Formula	System	Theory	Remark	mag. moment/dopant [μB]	Site-projected magnetic moment of Ce [μB]	Magnetic moment on the neighbours of Ce [μB]
MgZnO₂ (Pmc21) with 6.25% of the Mg sites occupied by Ce (1.3×10²¹ cm⁻³)	ordered alloy supercell, periodic charge-neutral doping, pristine r2SCAN lattice constants, SOC not included	LAK on r²SCAN geometries	not checked against measurements	1.02	1.00	-0.04